Calculations on a substitutional O impurity at the N site (ON) (next to 2 Ru) in lanthanum ruthenium nitride (La2RuN3) (space group Immm, no. 71) (1-in-15 replacement) with DFT (PBEsol) yield a density of states N(E) averaged over approximately E_F ± 0.4 eV of 0.627 states/eV per atom.